Calculated properties

| crystal | space group | case | method | remark | result |
|---|---|---|---|---|---|
| P substituting for Co at the coincidence interface of Si-terminated CoSi2(111) with N-terminated wurtzite AlN(000-1) | - | most stable site, one solute atom per 1.10 nm², matched at 9:13 surface cells, rotated by 13.9°, AlN strained by 0.7% and 0.7% | r²SCAN | an idealized interface, with no sites tried inside the AlN | distance from the P solute to the nearest Si atom 2.28 angstrom; distance from the P solute to the nearest N atom 2.88 angstrom; distance from the P solute to the nearest Al atom 3.08 angstrom; QTAIM charge of the P solute -1.46 e; Voronoi cell volume of the P solute 15.2 Å^3 |
| clean Ni(111) single-crystal surface | - | ordered monolayer of the amine C8H19N (R-NH2 → RNH2*, R = octyl), grafting density 3.85 molecules/nm², 1 per simulation cell | optB88-vdW on rev-vdW-DF2 geometries | not checked against measurements; noisy by about 0.05 eV | work function of the bare surface 5.39 eV |
| α-cristobalite SiO2(101) surface with 4.9 single silanol groups per nm² | - | band of the skeletal bend at CH bonded to two C and Ir (mixed with the antisymmetric Ir-C stretch of CH bonded to two C and Ir; skeletal bend at Ir bonded to four C and O; the 4th highest in wavenumber of 4 such; one mode per cell) at the reacting site after the step O-H* + Ir(MeCp)(chd) → O-Ir(chd)* + MeCpH (chd = 1,3-cyclohexadiene), cell area 1.6 nm² | r2SCAN+rVV10 | not checked against measurements; the product may have lower forms | I_IR per cell (E ⊥ surface) 1.7 km/mol |
| Ta replacing Si at the Σ11 (113)[1-10] STGB in fluorite-structure NiSi2 | - | site of lowest segregation energy, one solute atom per 0.72 nm² | r²SCAN | - | distance from the Ta solute to the nearest Si atom 2.47 angstrom; distance from the Ta solute to the nearest Ni atom 2.52 angstrom; QTAIM charge of the Ta solute 1.31 e; Voronoi cell volume of the Ta solute 15.3 Å^3 |
| near-surface H out-diffusion in Ti(0001) | - | hydrogen at 1.9 atoms per nm², moving from its lowest energy minimum at depths of 2.15 to 4.3 Å to its lowest at depths up to 2.15 Å | BEEF-vdW on rescaled rev-vdW-DF2 geometries | the same calculation in rev-vdW-DF2 missed its lab check; magnetic, but relaxed without spin | overall barrier height excluding zero-point energy 0.51 eV |
| clean MgO(100) surface | - | N atom (bonded to C and W) of intact adsorbed W(NtBu)2(NMe2)2, surface coverage 0.57 nm⁻² | r2SCAN+rVV10 | - | bonded N–C distance 1.44 angstrom; bonded N–W distance 1.77 angstrom; z − z(top heavy atom of the adsorbate-free surface) 4.3 angstrom |
| amorphous phase of In-Ga-Zn-O with 10:1:1 cation stoichiometry | - | H atom (neighbours In at 1.81 Å (which has 5 O); nearest O at 2.51 and 2.70 Å) at interstitial H (charge -1; as H on metal; nearest metals In at 1.8 Å, In at 2.6 Å, In at 2.9 Å, In at 3.0 Å and In at 3.1 Å) | LAK on r2SCAN geometries | such values missed their lab check, which had only other elements; a learned potential made the glass; the structure isn't a minimum in HSE06; usually not the lowest form at this charge | ²H quadrupole coupling constant C_Q 0.050 MHz; quadrupolar asymmetry parameter η_Q 0.04 |
| gaseous CH2NHMe | - | name: methylaminomethyl radical | binary-encounter-Bethe (BEB) theory on G0W0 levels//ωB97X-D3(BJ) | not checked against measurements | electron-impact ionisation rate coefficient for Maxwellian electrons at kT = 2 eV 5.7e-16 m³/s; electron-impact ionisation rate coefficient for Maxwellian electrons at kT = 3 eV 2.9e-15 m³/s; electron-impact ionisation rate coefficient for Maxwellian electrons at kT = 5 eV 1.4e-14 m³/s; electron-impact ionisation rate coefficient for Maxwellian electrons at kT = 10 eV 6.3e-14 m³/s |
| argutite (germanium(IV) oxide) | - | technetium dopant on a germanium site (Tc(Ge)), lowest-energy structure taken separately for each charge | DD-r2SCAN | not checked against measurements | trap level E_t − E_v (1+/0) 1.66 eV; ∂(ε(+1/0) − E_VBM)/∂P 8 meV/GPa; pressure coefficient of the energy separation from the (+1/0) level up to the CBM 44 meV/GPa |
| β-Si3N4(0001) with NH2 and NH coverages of 6.0 and 6.0 nm⁻² | - | band of the antisymmetric Si-N stretch of N bonded to Hf and two Si (one mode per cell) at the reacting site after the step N-H* + HfCl4 → N-HfCl3* + HCl, cell area 1.5 nm² | rev-vdW-DF2 | such values missed their lab check in r2SCAN+rVV10; the product may have lower forms | harmonic frequency 1014 1/cm |
| amorphous ternary oxide containing indium and zinc in a mole ratio of 2 to 1 | - | In atom (with a share of the trapped electrons; neighbours O at 2.05, 2.08 and 2.14 Å; nearest metal In at 2.78 Å; 5.04 Å from the defect) at interstitial H (charge -1; as a hydroxyl; nearest metals Zn at 2.4 Å, In at 2.5 Å, Zn at 2.8 Å, Zn at 2.8 Å and Zn at 2.9 Å) | r²SCAN | not checked against measurements; a learned potential made the glass; it may ionize in a larger cell; metals trap two of the electrons, and in HSE06 such forms are almost never as stable as charge +1; includes a lasting rearrangement of the glass; without the cell's charged background, about 0.2 eV higher per unit of positive charge; with the core hole its sign may differ | initial-state contribution to the In 1s binding energy shift from the average over In atoms in the defect-free film 0.45 eV; initial-state ΔBE(In 1s) vs. the same atom without the defect -0.19 eV |
| sapphire (aluminum(III) oxide) | - | chromium dopant on an aluminum site (Cr(Al)), charge +1, spin 1, about C1 symmetry, nucleus: O with 1 Cr at 1.87 Å and 3 Al at 1.88 to 2.01 Å, 1.87 Å from the atom with the most spin | HSE | - | ¹⁷O Fermi contact term 2.39 MHz; anisotropic part b of the ¹⁷O hyperfine interaction (A∥ = a_iso + 2b) 2.45 MHz; ¹⁷O quadrupole coupling constant -2.93 MHz; electric field gradient asymmetry parameter 0.72; atomic spin population (Voronoi partitioning) 0.021 electrons; net s-electron spin within the atom's projector augmented-wave sphere -0.001 electrons |
| In2O3 in non-crystalline form | - | reaction In-O + CH3OH → In-OCH3 + H-O of one molecule with one In-O bond, for a single typical 2.16 Å bond, target In 6-fold coordinated by O, leaving O 4-fold by In at 100°, 110° and 127° to the bond | PBE0-D3(BJ) on r2SCAN+rVV10 geometries | a learned potential made the glass; the molecule falls apart with no barrier | calculated Γ–Γ gap of the periodic cell in the product configuration 3.05 eV |
| gaseous NiCl2(NCMe) | - | name: (acetonitrile)dichloronickel | G0W0@ωB97X-D3(BJ)//ωB97X-D3(BJ) | not checked against measurements | binding energy of occupied level 31, counted from the highest, with levels of like energy grouped 26.5 eV; binding energy of occupied level 32, counted from the highest, with levels of like energy grouped 30.6 eV |
| hydroxylated β-Ga2O3(010), with 5.8 terminal OH and 5.8 bridging OH per nm² | - | reaction O-H* + ZrCp(NMe2)3 → O-Zr(C5H5)(NMe2)2* + HNMe2 (first ligand exchange), 1.37 nm² cell | HSE06-D3(BJ)//r2SCAN+rVV10 | r2SCAN+rVV10 missed its lab check on barriers; a barrierless path may exist; a lower path may exist | surface reaction barrier from the adsorbed reactant, E_act 0.27 eV; transition state energy with respect to the isolated reactants -1.01 eV; activation energy of the reverse reaction starting from the adsorbed products 0.65 eV |
| pyridine adsorbed on Ge(111), with one H on each top Ge atom | - | undissociated, 0.80 molecules/nm² | ωB97M-V//r2SCAN+rVV10 | not checked against measurements | adsorption energy E_ads (negative = exothermic) -0.38 eV |
| Si36F8O68 model of FSG (SiOF) containing 7 atom % F | - | reaction Si-O + HBr → Si-Br + H-O of one molecule with one Si-O bond, at the transition state of one 1.63-Å bond, selected as giving a low product energy, whose attacked Si carries 4 O and whose leaving O carries 2 Si set at 128° to the bond | r2SCAN+rVV10 | the glass is a bond-switching model; the highest of 2 saddles | Bader charge on Si at the site of attack 3.25 e; AIM charge on the departing oxygen atom -1.52 e; Bader effective charge of the Br atom originating from the molecule -0.73 e; transferred-H Bader charge 0.67 e |
| Sb on Zr's site in amorphous ZrB2 | - | mean over sites | PBEsol on r2SCAN geometries | not checked against measurements; a learned potential made the glass; some hops differ from the host atom's; sites were chosen for an easy hop of the host's atom | E_bind to an adjacent Zr vacancy (> 0 for attraction) 0.41 eV; E_a(vacancy hop) − E_a(Zr self-hop), from barrier difference minus vacancy binding -1.03 eV |
| single Ni adatom at a close-packed step of Cu(100) | - | - | transition-state theory on r2SCAN+rVV10 | this method missed its lab check on barriers; the prefactor is assumed, and may be tenfold off | exchange rate per path for step descent at 25 °C 2200 s⁻¹; exchange rate per path for step descent at 100 °C 160000 s⁻¹; exchange rate per path for step descent at 250 °C 2.2e+07 s⁻¹; exchange rate per path for step descent at 400 °C 3.3e+08 s⁻¹ |
| HI on Al/Ir-terminated IrAl(110) in the presence of preadsorbed iodine (4.9 × 10¹⁴ atoms/cm²) | - | surface cell area 1.02 nm² | rev-vdW-DF2 | - | shortest I-Ir distance (adsorbate I, surface Ir) 2.75 angstrom; d(I–H) in the adsorbate 1.72 angstrom |
| missing oxygen atom with 2 added hydrogen atoms near the interface of o-HfO2(100) on a-SiO2 | - | d = 0.7 Å from interface 1, in the o-HfO2 region | r²SCAN | one site in one model; the passivant doesn't stay bonded at the defect; its depth differs with its charge; the same calculation in HSE06 missed its lab check | trap energy above the o-HfO2 valence band maximum, +4/+2 transition 1.68 eV |
| H-terminated Si(100)-(2×1), one H per dimer atom | - | etch step I(g) → I (on its neighbour Si), with the surface's Si-Si (the named bond) parted, and Si-H formed (the first reaction of I• near the Si-Si dimer bond of (*Si)2(*SiH)SiI), 1.18 nm² surface cell | RPBE//r2SCAN+rVV10 | not checked against measurements; without the halogen atom's spin-orbit coupling | reaction energy ΔE_r from the isolated reactants to the product -0.37 eV |
| gas-phase abstraction Al(CH3CH(CH3)O)(CH3)2 + H → Al(CH3CH(CH3)O)(CH2)(CH3) + H2 | - | - | CCSD(T)//ωB97X-D3(BJ) | - | heat of reaction ΔH at 298 K -23.0 kJ/mol |
| fluorinated monoclinic HfO2(-111) with a surface F density of 18.3 × 10¹⁴ cm⁻² | - | C atom (bonded to H and 2 C, and to Hf of the surface) of intact adsorbed MgCp2, surface coverage 0.76 nm⁻² | r2SCAN+rVV10 | the surface is metastable, as it has a lower form; partly dissociated, with a bond stretched by over 18%; a bond of the surface opens | bonded C–H distance 1.09 angstrom; smallest bond length d(C–C) 1.44 angstrom; d_max(C–C) 1.49 angstrom; bond length between adsorbate C and surface Hf 2.30 angstrom; z − z(top heavy atom of the adsorbate-free surface) 1.3 angstrom |
| disilicon dinitride oxide | Cmc21 | vanadium dopant on a silicon site, charge -1, spin 1, about C1 symmetry, nucleus: N with 2 Si at 1.67 Å and 1 V at 1.95 Å, 1.95 Å from the atom with the most spin | HSE | - | isotropic ¹⁴N hfcc -4.39 MHz; nitrogen-14 anisotropic hyperfine parameter (A∥ − a)/2 0.21 MHz; atomic spin population (Voronoi partitioning) 0.029 electrons; net s-electron spin within the atom's projector augmented-wave sphere -0.003 electrons; spin-up minus spin-down p occupation in the atom's PAW sphere -0.003 electrons |
| reaction Ru(C2H5)Cp(CO)2* + H* → RuCp(CO)2* + C2H6* on Ru(10-11) | - | - | optB88-vdW//rev-vdW-DF2 | the same calculation in rev-vdW-DF2 missed its lab check; the barrier may be far too high, as the path may not begin at the reactant's lowest pose | barrier height from the separately adsorbed reactants 1.63 eV |
| the gas-phase oxidative addition Pt(CH3)2(CO)2 + SiH2Cl2 → PtH(SiHCl2)(CH3)2(CO)2 | - | - | ωB97X-D3(BJ) | - | distance in the product between the formerly bonded Si and H atoms 2.77 angstrom; residual Si···H Mayer bond order in the product after cleavage of that bond 0.06; length of the new platinum–silicon bond in the reaction product 2.31 angstrom; Mayer bond order (MBO) of the newly formed Pt–Si bond in the product 0.84; length of the new platinum–hydrogen bond in the reaction product 1.62 angstrom; Mayer bond order (MBO) of the newly formed Pt–H bond in the product 0.75 |
| wurtzite ZnO | P63mc | In on Zn's site next to a vacancy of O, net spin 0 μB at charge +3 and 1 μB at charge +2, in a metastable form at charge +3 | HSE | one charge is never the lowest (negative U); the pair isn't bound at some charges; such energies were too low in their lab check | vertical emission energy for recombination of a conduction band electron with the defect in charge state +3 0.70 eV; Franck-Condon photoionization energy for hole release from charge +3 1.84 eV |
| alpha-aluminium trifluoride | R-3c | potassium dopant on an aluminum site (K(Al)) | DD-RSH-CAM | this charge state isn't settled | K–F nearest-neighbour bond length for charge +1 2.23 angstrom; displacement of K from the lattice site in charge state +1 1.11 angstrom; K–F nearest-neighbour bond length for charge -1 2.24 angstrom; displacement of K from the lattice site in charge state -1 0.06 angstrom; K–F nearest-neighbour bond length for charge -2 2.27 angstrom; displacement of K from the lattice site in charge state -2 0.01 angstrom |
| amorphous In-Ga-Zn oxide (In:Ga:Zn = 1:4:1) | - | O atom (bonded to 2 Ga; to 3 Ga without the defect; 2.44 Å from the defect) at an O vacancy holding one H (charge -1; as H on metal; the missing O was bonded to 3 Ga and 1 Zn; nearest metals Ga at 1.5 Å, Ga at 1.8 Å, Zn at 2.2 Å, Ga at 2.4 Å and Zn at 3.4 Å) | HSE06 on r2SCAN geometries | such values missed their lab check; a learned potential made the glass; it may ionize in a larger cell; metals trap two of the electrons, and in HSE06 such forms are almost never as stable as charge +1 | C_Q (e²qQ/h) of ¹⁷O -6.89 MHz |
| aqueous cleavage of the Zn-O bond of Zn(OH)(H2O)2-OIn(OH)2(H2O) (a cluster model of an oxide of In, Ga, Zn or Sn, such as IGZO or ITO) by acid hydrolysis with H3O⁺ | - | 3 extra explicit H2O, [etchant] = 1 M, hydrolysis pathway | LC-ωPBE-D3(BJ)/SMD//B3LYP-D4 | this method missed its lab check; includes the metal's uptake of water; the metal may hold too few waters; forms with a further bridge, which can be much lower, were left out | relative Gibbs free energy of the Zn–O cleavage TS at 25 °C (separated reactants = 0) -19.5 kJ/mol; ΔG(separated reactants → product complex) at 25 °C -28.4 kJ/mol |
| SiH2Cl2(a) → SiHCl2(a) + H(a) on Si-terminated t-WSi2(112) predosed to a coverage of 12.9 O atoms/nm² | - | surface cell area 1.24 nm² | optB88-vdW//rev-vdW-DF2 | not checked against measurements; the surface itself rearranges; may include a further rebuilding of the surface | reaction energy at infinite separation of the adsorbed species -0.25 eV |